{"compound": "gaseous Nb(NtBu)Cl3⁻", "system": "doublet, anion of: (tert-butylimido)trichloroniobium", "method": "ωB97X-D3(BJ)", "largest Cl–Nb–N bond angle [°]": 116}
{"compound": "gaseous NbCl4(NCO)⁻", "system": "doublet, anion of: tetrachloro(isocyanato)niobium", "method": "ωB97X-D3(BJ)", "largest Cl–Nb–N bond angle [°]": 124}
{"compound": "gaseous NbCl4(NCO)", "system": "name: tetrachloro(isocyanato)niobium", "method": "ωB97X-D3(BJ)", "largest Cl–Nb–N bond angle [°]": 179}